With LAK ΔSCF on r2SCAN geometries, we obtain for a Ga atom (with a share of the trapped electrons; neighbours O at 1.85, 1.86 and 1.88 Å; nearest metal In at 2.69 Å; 1.16 Å from the defect) at an O vacancy (charge 0; the missing O was bonded to 2 In and 1 Ga; nearest metals Ga at 1.2 Å, In at 1.8 Å, In at 2.6 Å, Ga at 3.3 Å and Zn at 3.6 Å) in a-InGaZnO4 at a low density of 5.53 g/cm³ (remark: not checked against measurements; a learned potential made the glass) a Ga 2p BE shift vs. mean Ga BE of the defect-free film of -0.87 eV.